- orthorhombic Ba2Cu3P4 (Ibam): r2SCAN electric field gradient Vzz at Ba -3.84 ×10²¹ V/m², EFG asymmetry parameter η at the Ba site 0.51, magnitude of e²qQ/h at the Ba site 21.9 MHz, highest zero-field quadrupole resonance frequency of the Ba nuclei 11.4 MHz
- W2Cr3Fe (R-3m): r2SCAN electric field gradient Vzz at W 2.42 ×10²¹ V/m², EFG asymmetry parameter η at the W site 0.00, electric field gradient Vzz at Cr 2.07 ×10²¹ V/m², EFG asymmetry parameter η at the Cr site 0.64, magnitude of e²qQ/h at the Cr site 7.51 MHz, highest zero-field quadrupole resonance frequency of the Cr nuclei 4.00 MHz
- tetragonal La4CoIn3 (P4/mmm): r2SCAN electric field gradient Vzz at Co 1.24 ×10²¹ V/m², EFG asymmetry parameter η at the Co site 0.00, magnitude of e²qQ/h at the Co site 12.6 MHz, highest zero-field quadrupole resonance frequency of the Co nuclei 2.69 MHz
- CaBr2·4H2O (P-1): r2SCAN+rVV10 electric field gradient Vzz at Ca 1.78 ×10²¹ V/m², EFG asymmetry parameter η at the Ca site 0.69, magnitude of e²qQ/h at the Ca site 1.76 MHz, highest zero-field quadrupole resonance frequency of the Ca nuclei 0.358 MHz
- Fr2SnAt2Cl2 (I4/mmm): r2SCAN+rVV10 electric field gradient Vzz at Cl 10.2 ×10²¹ V/m², EFG asymmetry parameter η at the Cl site 0.18, magnitude of e²qQ/h at the Cl site 20.2 MHz, highest zero-field quadrupole resonance frequency of the Cl nuclei 10.2 MHz
- monoclinic CuPt2Se4 (P2/m): r2SCAN electric field gradient Vzz at Cu -1.99 ×10²¹ V/m², EFG asymmetry parameter η at the Cu site 0.61, magnitude of e²qQ/h at the Cu site 10.6 MHz, highest zero-field quadrupole resonance frequency of the Cu nuclei 5.62 MHz
- cubic perovskite BaPuO3: r2SCAN+U electric field gradient Vzz at Ba 0.39 ×10²¹ V/m², EFG asymmetry parameter η at the Ba site 0.00, magnitude of e²qQ/h at the Ba site 2.22 MHz, highest zero-field quadrupole resonance frequency of the Ba nuclei 1.11 MHz, electric field gradient Vzz at O -1.11 ×10²¹ V/m², EFG asymmetry parameter η at the O site 0.87
- hexagonal CaScPd2As2 (P6_3/mmc): r2SCAN electric field gradient Vzz at Ca -0.02 ×10²¹ V/m², electric field gradient Vzz at Sc 2.34 ×10²¹ V/m², EFG asymmetry parameter η at the Sc site 0.00, magnitude of e²qQ/h at the Sc site 12.5 MHz, highest zero-field quadrupole resonance frequency of the Sc nuclei 2.67 MHz, electric field gradient Vzz at As 2.47 ×10²¹ V/m²
- orthorhombic La2YNi2 (Cmmm): r2SCAN electric field gradient Vzz at Ni -4.29 ×10²¹ V/m², EFG asymmetry parameter η at the Ni site 0.13, magnitude of e²qQ/h at the Ni site 16.8 MHz, highest zero-field quadrupole resonance frequency of the Ni nuclei 8.42 MHz
- Cs2CN2 (Immm): r2SCAN+rVV10 electric field gradient Vzz at N -0.56 ×10²¹ V/m², EFG asymmetry parameter η at the N site 0.34, magnitude of e²qQ/h at the N site 0.277 MHz, highest zero-field quadrupole resonance frequency of the N nuclei 0.231 MHz
- C10H16Br4Se (C2/c): r2SCAN+rVV10 electric field gradient Vzz at Se 35.4 ×10²¹ V/m², EFG asymmetry parameter η at the Se site 0.89
- tetragonal MnPd2Ag (I4/mmm): r2SCAN electric field gradient Vzz at Mn -1.40 ×10²¹ V/m², EFG asymmetry parameter η at the Mn site 0.00, magnitude of e²qQ/h at the Mn site 11.1 MHz, highest zero-field quadrupole resonance frequency of the Mn nuclei 3.34 MHz, electric field gradient Vzz at Pd 4.94 ×10²¹ V/m², EFG asymmetry parameter η at the Pd site 0.00
- orthorhombic SrAg2AuIn (Imm2): r2SCAN electric field gradient Vzz at Sr 3.86 ×10²¹ V/m², EFG asymmetry parameter η at the Sr site 0.28, magnitude of e²qQ/h at the Sr site 28.5 MHz, highest zero-field quadrupole resonance frequency of the Sr nuclei 4.71 MHz, electric field gradient Vzz at In -6.79 ×10²¹ V/m², EFG asymmetry parameter η at the In site 0.26
- Y2SnGe (P21/m): r2SCAN electric field gradient Vzz at Sn -16.8 ×10²¹ V/m², EFG asymmetry parameter η at the Sn site 0.34, electric field gradient Vzz at Ge -8.15 ×10²¹ V/m², EFG asymmetry parameter η at the Ge site 0.72, magnitude of e²qQ/h at the Ge site 38.6 MHz, highest zero-field quadrupole resonance frequency of the Ge nuclei 6.16 MHz
- tetragonal PtCu2Zn (I-4m2): r2SCAN electric field gradient Vzz at Zn -1.90 ×10²¹ V/m², EFG asymmetry parameter η at the Zn site 0.00, magnitude of e²qQ/h at the Zn site 5.61 MHz, highest zero-field quadrupole resonance frequency of the Zn nuclei 1.68 MHz
- SrCo2AsN (Cmcm): r2SCAN electric field gradient Vzz at N 1.25 ×10²¹ V/m², EFG asymmetry parameter η at the N site 0.92, magnitude of e²qQ/h at the N site 0.618 MHz, highest zero-field quadrupole resonance frequency of the N nuclei 0.605 MHz
- Ca2Pb3SnTe6 (C2/m): r2SCAN+rVV10 electric field gradient Vzz at Ca 0.083 ×10²¹ V/m², EFG asymmetry parameter η at the Ca site 0.72, magnitude of e²qQ/h at the Ca site 0.082 MHz, highest zero-field quadrupole resonance frequency of the Ca nuclei 0.017 MHz, electric field gradient Vzz at Sn 0.94 ×10²¹ V/m², EFG asymmetry parameter η at the Sn site 0.21
- cerussite (PbCO3) (Pnma): r2SCAN electric field gradient Vzz at Pb 9.56 ×10²¹ V/m², EFG asymmetry parameter η at the Pb site 0.42, electric field gradient Vzz at C 2.92 ×10²¹ V/m², EFG asymmetry parameter η at the C site 0.01
- orthorhombic NiPd3Au2 (Cmmm): r2SCAN electric field gradient Vzz at Ni 9.36 ×10²¹ V/m², EFG asymmetry parameter η at the Ni site 0.34, magnitude of e²qQ/h at the Ni site 36.7 MHz, highest zero-field quadrupole resonance frequency of the Ni nuclei 18.7 MHz
- tetragonal Ba4As2Te (I4_1/amd): r2SCAN+rVV10 electric field gradient Vzz at Ba 1.31 ×10²¹ V/m², EFG asymmetry parameter η at the Ba site 0.29, magnitude of e²qQ/h at the Ba site 7.47 MHz, highest zero-field quadrupole resonance frequency of the Ba nuclei 3.79 MHz, electric field gradient Vzz at As -3.88 ×10²¹ V/m², EFG asymmetry parameter η at the As site 0.93
- monoclinic AlTeBr (C2/m): r2SCAN+rVV10 electric field gradient Vzz at Al -1.43 ×10²¹ V/m², EFG asymmetry parameter η at the Al site 0.00, magnitude of e²qQ/h at the Al site 5.06 MHz, highest zero-field quadrupole resonance frequency of the Al nuclei 1.52 MHz, electric field gradient Vzz at Te 8.43 ×10²¹ V/m², EFG asymmetry parameter η at the Te site 0.67
- monoclinic NaTl3Pu2Se6 (C2/m): r2SCAN+rVV10 electric field gradient Vzz at Na 0.30 ×10²¹ V/m², EFG asymmetry parameter η at the Na site 0.76, magnitude of e²qQ/h at the Na site 0.765 MHz, highest zero-field quadrupole resonance frequency of the Na nuclei 0.418 MHz
- Cs6AgAu2I3 (C2/m): r2SCAN+rVV10 electric field gradient Vzz at Ag -0.43 ×10²¹ V/m², EFG asymmetry parameter η at the Ag site 0.13
- monoclinic K4BeF6 (Cc): r2SCAN electric field gradient Vzz at Be -0.027 ×10²¹ V/m², EFG asymmetry parameter η at the Be site 0.18, magnitude of e²qQ/h at the Be site 0.034 MHz, highest zero-field quadrupole resonance frequency of the Be nuclei 0.017 MHz
- tetragonal Gd2GeWO8 (I-4): r2SCAN electric field gradient Vzz at Ge 2.73 ×10²¹ V/m², EFG asymmetry parameter η at the Ge site 0.00, magnitude of e²qQ/h at the Ge site 12.9 MHz, highest zero-field quadrupole resonance frequency of the Ge nuclei 2.15 MHz, electric field gradient Vzz at W 30.1 ×10²¹ V/m², EFG asymmetry parameter η at the W site 0.00
- rhombohedral Ba2MgB6O12 (R-3): r2SCAN electric field gradient Vzz at Ba 7.06 ×10²¹ V/m², EFG asymmetry parameter η at the Ba site 0.00, magnitude of e²qQ/h at the Ba site 40.3 MHz, highest zero-field quadrupole resonance frequency of the Ba nuclei 20.1 MHz, electric field gradient Vzz at Mg -0.62 ×10²¹ V/m², EFG asymmetry parameter η at the Mg site 0.00
- tetragonal RbLiMgPo2 (I-4m2): r2SCAN+rVV10 electric field gradient Vzz at Rb -0.128 ×10²¹ V/m², EFG asymmetry parameter η at the Rb site 0.00, magnitude of e²qQ/h at the Rb site 0.412 MHz, highest zero-field quadrupole resonance frequency of the Rb nuclei 0.206 MHz, electric field gradient Vzz at Li -0.012 ×10²¹ V/m², EFG asymmetry parameter η at the Li site 0.00
- tetragonal Fe4CoB2P (I4/mcm): r2SCAN electric field gradient Vzz at Fe 2.24 ×10²¹ V/m², EFG asymmetry parameter η at the Fe site 0.49, electric field gradient Vzz at Co 4.00 ×10²¹ V/m², EFG asymmetry parameter η at the Co site 0.00, magnitude of e²qQ/h at the Co site 40.6 MHz, highest zero-field quadrupole resonance frequency of the Co nuclei 8.70 MHz
- orthorhombic KIn(TeO3)2 (Pnma): r2SCAN electric field gradient Vzz at K 1.78 ×10²¹ V/m², EFG asymmetry parameter η at the K site 0.07, magnitude of e²qQ/h at the K site 2.59 MHz, highest zero-field quadrupole resonance frequency of the K nuclei 1.30 MHz, electric field gradient Vzz at In -1.73 ×10²¹ V/m², EFG asymmetry parameter η at the In site 0.91
- Cs2NiPd3F12 (C2/m): r2SCAN+U electric field gradient Vzz at Cs -3.92 ×10²¹ V/m², EFG asymmetry parameter η at the Cs site 0.07, magnitude of e²qQ/h at the Cs site 0.325 MHz, highest zero-field quadrupole resonance frequency of the Cs nuclei 0.070 MHz, electric field gradient Vzz at Ni -5.01 ×10²¹ V/m², EFG asymmetry parameter η at the Ni site 0.13
- tetragonal Cr2Pd9Ag (P4/mmm): r2SCAN electric field gradient Vzz at Cr 0.71 ×10²¹ V/m², EFG asymmetry parameter η at the Cr site 0.00, magnitude of e²qQ/h at the Cr site 2.57 MHz, highest zero-field quadrupole resonance frequency of the Cr nuclei 1.29 MHz, electric field gradient Vzz at Ag 1.02 ×10²¹ V/m², EFG asymmetry parameter η at the Ag site 0.00
- CaLa4Ir2 (Ima2): r2SCAN electric field gradient Vzz at Ca 2.78 ×10²¹ V/m², EFG asymmetry parameter η at the Ca site 0.40, magnitude of e²qQ/h at the Ca site 2.74 MHz, highest zero-field quadrupole resonance frequency of the Ca nuclei 0.579 MHz